Calculated properties

r2SCAN+rVV10 gives the reaction Ni(HCOO)2* → Ni vacancy + Ni(HCOO)2(g) at a top Ni atom (originally bonded to 5 Cl) on (10-14) surface of NiCl2 (periodic surface cell, 1.44 nm² in area) (remark: not checked against measurements; another spin state is close in energy) a desorption energy of the etch product of 3.09 eV. rev-vdW-DF2 predicts that copper cluster (n = 5) on a bare AlN(10-10) substrate (most favorable adsorption geometry found, cluster unreacted with the surface) (remark: the same calculation in r2SCAN+rVV10 missed its lab check) has a binding energy per atom against isolated adatoms (positive if bound) of 0.72 eV, an energy to detach one atom as an isolated adatom of 1.07 eV, an energy per atom relative to the bulk metal of 0.74 eV, a binding energy per atom against free atoms (positive if bound) of 2.86 eV and an energy to split into adsorbed clusters of 3 and 2 atoms of 0.84 eV. r2SCAN+rVV10 predicts that the reaction [C6H5N]H* + GaMe3 → [C6H5N]GaMe2* + CH4 (GaMe3 = trimethylgallium) at a full inhibitor layer of aniline (bound by aniline → C6H6N* + ½ H2; 2.6 per nm²) on pristine Mo(110) (1.54 nm² of surface per supercell) has a Bader charge of the reacting N atom at the transition state of -1.31 e, a Bader charge of the reacting H atom at the transition state of 0.33 e, a Bader charge of the reacting Ga atom at the transition state of 1.40 e and a Bader charge of the reacting C atom at the transition state of -0.40 e. RPBE gives the jump of one host Al atom into a neighboring Al vacancy in Al2Lu (space group Fd-3m) (2.72 Å jump with fractional vector 0.25, 0, 0.25) (remark: not checked against measurements) an energy barrier of 0.69 eV. ωB97M-V/SMD//B3LYP-D4 gives the aqueous cleavage of the Si-O bond of Si(OH)2-O in the ring Si(OH)2O(SiH2O)2 (a cluster model of strained SiO2) by HF with H3O⁺ (explicit solvation by 3 extra waters, 1 molar etchant in preassociated form, associative channel) (remark: this method missed its lab check) a Gibbs energy of the reactant complex relative to the separated reactants (25 °C) of 30.2 kJ/mol, a Gibbs energy of the first transition state relative to the separated reactants (Si-F forms and H transfer, 25 °C) of 61.9 kJ/mol, a Gibbs energy of the first intermediate relative to the separated reactants (adduct, 25 °C) of 49.0 kJ/mol, a Gibbs energy of the second transition state relative to the separated reactants (H transfer, 25 °C) of 49.8 kJ/mol, a Gibbs energy of the second intermediate relative to the separated reactants (adduct, 25 °C) of 38.4 kJ/mol and a Gibbs energy of the product complex relative to the separated reactants (25 °C) of -1.5 kJ/mol. HSE06-D3(BJ)//r2SCAN+rVV10 gives the reaction In(acac)2* + F* + Hacac(g) → In(acac)3* + HF(g) at a top In atom (originally bonded to 3 O and 3 F) on fluorinated bixbyite In2O3(111), F areal density 3.4 × 10¹⁴ cm⁻² (periodic surface cell, 1.78 nm² in area) (remark: not checked against measurements; a state may be metastable) a reaction energy of the ligand's uptake of 0.50 eV. RPBE + a Boltzmann size-effect model gives WRh3 (space group P63/mmc) (averaged over orientations, single crystal with fully diffuse surfaces) (remark: not checked against measurements; its bulk resistivity comes from a calculation that missed its lab check) a square-wire resistivity at 295 K (5 nm wide) of 46.8 μΩ cm, a square-wire resistivity at 295 K (10 nm wide) of 34.9 μΩ cm, a square-wire resistivity at 295 K (20 nm wide) of 28.8 μΩ cm and a square-wire resistivity at 295 K (50 nm wide) of 25.2 μΩ cm. B2GP-PLYP-D3(BJ)//ωB97X-D3(BJ) gives dissociative ionization of gaseous MnOCl into MnCl + O⁺ + 2 e⁻ by electron impact (remark: not checked against measurements) a thermochemical threshold energy at 0 K of 17.42 eV. r2SCAN meta-GGA gives a substitutional vanadium dopant in cubic diamond (C) (lowest-energy configuration for each charge state) an isotropic principal value of the elastic dipole (positive if it expands the crystal) (charge -1, Fermi level at the valence band top) of 32.2 eV. r2SCAN+rVV10 predicts that a free-standing (110) slab of polar orthorhombic (Pca21) Hf0.5Zr0.5O2 with 8 cation layers (polar c axis, layer-by-layer Hf/Zr ordering, 5 adsorbed H2O per face per 37 Å² surface unit cell) (remark: not checked against measurements) has a spacing between cation layers 1 and 2 (counted from the surface, mean of both faces) of 1.613 Å, a spacing between cation layers 2 and 3 (counted from the surface, mean of both faces) of 2.036 Å, a spacing between cation layers 3 and 4 (counted from the surface, mean of both faces) of 1.601 Å and a spacing between cation layers 4 and 5 (counted from the surface, mean of both faces) of 2.043 Å. ωB97M-V//ωB97X-D3(BJ) gives gaseous MoS (name: molybdenum monosulfide) a change in the anion's energy on relaxing from the neutral's geometry of -0.10 eV. GGA-PBEsol predicts that 4-atom Cu cluster on H-passivated Si(110) with one H per surface Si atom (most favorable adsorption geometry found, cluster unreacted with the surface) (remark: the same calculation in r2SCAN+rVV10 missed its lab check; rests on an intact structure that is metastable against reacting with the surface) has a binding energy per atom against isolated adatoms (positive if bound) of 0.46 eV, an energy per atom relative to the bulk metal of 1.48 eV, a binding energy per atom against free atoms (positive if bound) of 2.59 eV and an energy to split into adsorbed clusters of 2 and 2 atoms of 1.55 eV. ωB97M-V//ωB97X-D3(BJ) predicts that gaseous Ru(allyl)Br(CO)2 (name: (allyl)bromodicarbonylruthenium) has a Ru 4d share of the extra electron's orbital in the relaxed anion of 48 %, a C 2p share of the extra electron's orbital in the relaxed anion of 27 %, a Br 4p share of the extra electron's orbital in the relaxed anion of 7 %, a Ru 5s share of the extra electron's orbital in the relaxed anion of 6 %, a C 2s share of the extra electron's orbital in the relaxed anion of 5 % and a root-mean-square radius of the extra electron's orbital in the relaxed anion of 1.9 Å. r2SCAN+rVV10 predicts that a parallel bilayer of WS2 in AbA BcB stacking (sites lettered from the bottom, anions in capitals, doped by two symmetric gates, carriers at 300 K, atoms held fixed) (remark: not checked against measurements) has a share of the carriers on layer 1 from the bottom with 3×10¹³ holes per cm² of 0.47, a share of the carriers on layer 2 from the bottom with 3×10¹³ holes per cm² of 0.53, a share of the carriers on layer 1 from the bottom with 1×10¹³ holes per cm² of 0.47, a share of the carriers on layer 2 from the bottom with 1×10¹³ holes per cm² of 0.53, a share of the carriers on layer 1 from the bottom with 0.3×10¹³ holes per cm² of 0.47 and a share of the carriers on layer 2 from the bottom with 0.3×10¹³ holes per cm² of 0.53. r2SCAN meta-GGA predicts that the Rh_Zr defect in monoclinic ZrO2 (space group P21/c) (overall spin moment 1 μB when the defect charge is -4, 0 μB when it is -5, metastable arrangement when it is -5) (remark: one charge is never the lowest (negative U); it has rearranged away from the named sites; one charge would lose its carrier to a band; such energies were too low in their lab check) has a vertical photoionization energy (electron release from charge -5) of 1.31 eV. r2SCAN on r2SCAN+rVV10 geometries gives the reaction Si-O + NH3 → Si-NH2 + H-O of one molecule with one Si-O bond in a-SiO2 (one site selected for a low-lying transition state and product, d(Si–O) = 1.65 Å, ∠Si–O–Si = 157°, attacked Si with 4 O neighbors, leaving O with 2 Si) (remark: the same calculation in r2SCAN+rVV10 missed its lab check on reaction energies; a learned potential made the glass) a reaction energy (from the free gas and the empty glass, negative if favourable) of -0.06 eV. harmonic transition-state theory on RPBE//rev-vdW-DF2 predicts that the surface reaction AlHCl_ads → AlH_ads + Cl_ads on single-crystal Ru(0001) has a log10 of the forward rate constant in s⁻¹ (200 °C) of 0.8, a log10 of the forward rate constant in s⁻¹ (300 °C) of 2.7, a log10 of the forward rate constant in s⁻¹ (400 °C) of 4.1 and a log10 of the backward rate constant in s⁻¹ (300 °C, per site at unit coverages) of 9.7. PBE0-D3(BJ) gives the gas-phase reaction Zn(nacnac)2 → Zn(nacnac) + nacnac (nacnac: N,N'-dimethyl-2,4-pentanediiminato) (remark: not checked against measurements) a bond dissociation enthalpy at 298 K of 393.0 kJ/mol and a reaction entropy at 298 K and 1 bar of 221 J/(mol K). harmonic transition-state theory on RPBE//rev-vdW-DF2 gives the reaction Al(N(CH3)2)2(Cp)* → Al(N(CH3)2)(Cp)* + N(CH3)2* on Al-terminated Al3Ti(110) a log10 of the forward rate constant in s⁻¹ (200 °C) of 9.7, a log10 of the forward rate constant in s⁻¹ (300 °C) of 10.3, a log10 of the forward rate constant in s⁻¹ (400 °C) of 10.8, a log10 of the backward rate constant in s⁻¹ (300 °C, per site at unit coverages) of 3.0 and a log10 of the reaction probability per collision from the gas (300 °C) of -4.9. HISS gives the Fe_Si defect in zinc blende SiGe (chemically ordered alloy, total spin moment of 4 μ_B in the 0 charge state and 5 μ_B in the -1 charge state) (remark: the spin is unsure; such values missed their lab check) a relaxation energy (charge 0, from the geometry of charge -1) of 0.05 eV, a Huang Rhys factor (charge 0, from the geometry of charge -1) of 3.3, an effective phonon energy (charge 0, along the 0/-1 configuration coordinate) of 16 meV, a relaxation energy (charge -1, from the geometry of charge 0) of 0.06 eV, a Huang Rhys factor (charge -1, from the geometry of charge 0) of 3.5 and an effective phonon energy (charge -1, along the 0/-1 configuration coordinate) of 17 meV. r2SCAN-D4//ωB97X-D3(BJ) predicts that the gas-phase ion-pair formation e⁻ + MoO(Me-amd)2 → MoO(Me-amd)⁺ + Me-amd⁻ + e⁻ (Me-amd: N,N'-dimethylacetamidinato) (remark: not checked against measurements) has a thermochemical threshold energy at 0 K of 9.26 eV. r2SCAN meta-GGA predicts that CoSi2 (space group Fm-3m) (CaF2-type, under pure shear stress on (111) along [-1-12]) has a stiffness of the softest long-wavelength acoustic wave (at 7% shear strain) of 37.1 GPa and a stiffness of the softest long-wavelength acoustic wave (at 10.5% shear strain) of 25.8 GPa. rev-vdW-DF2 predicts that CHCHCHC adsorbed on Ni/Si-terminated NiSi(010) (axes b < a < c) (remark: the surface itself rearranges) has a shortest bond from adsorbate C to surface Si of 1.85 Å, a shortest bond from adsorbate C to surface Ni of 2.02 Å, a longest C-C bond length within the adsorbate of 1.45 Å and a longest C-H bond length within the adsorbate of 1.10 Å. ωB97X-D3(BJ) predicts that gaseous TiO(OH)⁻ (triplet, anion of: hydroxooxotitanium) (remark: a ground state's spin is unsure) has a harmonic wavenumber (mode 1 of 6 in ascending order) of 169 cm-1, a harmonic wavenumber (mode 2 of 6 in ascending order) of 287 cm-1, a harmonic wavenumber (mode 3 of 6 in ascending order) of 425 cm-1, a harmonic wavenumber (mode 4 of 6 in ascending order) of 585 cm-1, a harmonic wavenumber (mode 5 of 6 in ascending order) of 950 cm-1 and a harmonic wavenumber (mode 6 of 6 in ascending order) of 3955 cm-1. r2SCAN+rVV10 predicts that the reaction Y(acac)2* + F* → Y vacancy + YF(acac)2(g) at a top Y atom (originally bonded to 8 F) on (010) surface of YF3 (periodic surface cell, 1.66 nm² in area) (remark: not checked against measurements; a state may be metastable) has a desorption energy of the etch product of 5.35 eV. scalar-relativistic CCSD(T) predicts that an isolated pair of neutral S and Y atoms (lowest electronic state found, spin-unrestricted) (remark: less sure, as one determinant describes the pair poorly; unlike r2SCAN's) has a net number of unpaired spins (1.2 Å apart) of 1. ωB97X-D3(BJ) predicts that gaseous Ti(NEtMe)2⁺ (doublet, rearranged, cation of: bis(ethylmethylamido)titanium) has a shortest Ti-N distance of 1.850 Å. r2SCAN+rVV10 gives HBr adsorbed on the clean Cu(111) surface (undissociated, 1.14 molecules/nm²) (remark: at best metastable, as a reacted form is lower in r2SCAN+rVV10) a deformation energy of the surface of 0.01 eV, a deformation energy of the adsorbate of 0.00 eV, an interaction energy of the deformed adsorbate and surface of -0.32 eV, a nonlocal dispersion term of the adsorption energy of -0.18 eV, a zero-point energy change on adsorption of 0.00 eV and a highest harmonic wavenumber of the adsorbate of 2471 cm-1. ωB97M-V/C-PCM//B3LYP-D4 gives the nucleophilic cleavage of the Si–Si bond by HO2⁻(aq) (O–O intact) in the silicon model cluster Si(SiH3)2(OH)-SiH3 (3 additional explicit H₂O, etchant at 1 mol L⁻¹, associative reaction path) (remark: this method missed its lab check; the change with temperature is unreliable) a log10 of the Eyring rate per bond in s⁻¹ (80 °C, 1 mol/L of etchant) of 7.0. r2SCAN-D4//ωB97X-D3(BJ) predicts that the gas-phase dissociative electron attachment e⁻ + Zr(NMe2)(OH) → Zr(NMe2)⁻ + OH (remark: not checked against measurements; a ground state's spin is unsure) has a thermochemical threshold energy at 0 K of 4.91 eV. ωB97M-V/C-PCM//B3LYP-D4 with no outer waters and a literature proton hydration energy gives the loss of H⁺ and H2O from [MoO(OH)2(H2O)3]⁺ to give [MoO(OH)3(H2O)] in water (remark: the same calculation in ωB97M-V/SMD missed its lab check) a pKa at 25 °C of -5.8. scalar-relativistic MP2 gives an isolated pair of neutral Mn and Pt atoms (lowest electronic state found, relative to the separate atoms) (remark: not checked against measurements) an interaction energy (0.3 Å apart) of 10702.8 eV, an interaction energy (0.35 Å apart) of 7102.0 eV and an interaction energy (0.9 Å apart) of 243.5 eV.